Simulation summary

compound & system & functional & remark & result \\
\hline
aqueous oxidation of the Si-P bond of Si(OH)3-PH2 (a cluster model of phosphorus-doped silicon) by H2O2 & 3 more waters included explicitly, 1 mol dm⁻³ etchant, oxidation proceeds stepwise & ωB97M-V/SMD//B3LYP-D4 & this method missed its lab check & electronic energy of the pre-reaction complex with respect to the separated reactants -43.8 kJ/mol; relative electronic energy of TS1 (Si–O formation and H transfer, separated reactants set to zero) 15.4 kJ/mol; electronic energy of the intermediate adduct with respect to the isolated reactants 16.2 kJ/mol; electronic energy of the second transition state relative to the separated reactants (P-O forms, Si-P breaks, O-O breaks and 2 H transfers) 48.8 kJ/mol; electronic energy of the post-reactive complex measured from the reactants at infinite separation -471.9 kJ/mol \\
B-O cleavage by aqueous OH⁻ etchant in a B(OH)$_{2}$-OSi(OH)$_{3}$ cluster model of BSG (borosilicate glass) & associative attack at 1 molar etchant, with 2 more water molecules included explicitly & ωB97M-V/SMD//B3LYP-D4 & this method missed its lab check & electronic energy of the pre-reaction complex with respect to the separated reactants -99.6 kJ/mol; relative electronic energy of TS1 (B–O bond forming, separated reactants = 0) -67.4 kJ/mol; ΔE$_{elec}$ of the first intermediate (adduct) vs. separated reactants -68.1 kJ/mol; electronic energy of TS2 (2 H transfers) relative to the separated reactants -57.4 kJ/mol; relative electronic energy of the second intermediate (adduct, separated reactants set to zero) -116.6 kJ/mol; relative electronic energy of TS3 (B-O scission, separated reactants set to zero) -67.3 kJ/mol \\